First-principles data

compound; space group; functional; result
VRuF6; R-3, rhombohedral; r2SCAN; "theoretical density 4.511 g/cm3; mean NN distance 1.940 Å; cell length a 4.991 Å; cell length c 13.62 Å; ⟨d⟩ from the Ru site to its 6 NNs 1.996 Å"
Cs4H4TeS3; Cm, monoclinic; PBEsol; "theoretical density 3.821 g/cm3; mean NN distance 2.048 Å; cell length a 14.58 Å; b 5.448 Å; cell length c 10.32 Å; conventional unit cell angle β 126.4 °"